First-principles data

r2SCAN+D3(BJ) predicts that the zirconium tin selenide ZrSn2Se6 (R-3, no. 148) has a ΔEf of -0.75 eV per atom.
GGA-PBEsol gives the Y-Ga-Al compound YGaAl2 (P4/mmm, no. 123) a ΔEf of -0.49 eV per atom.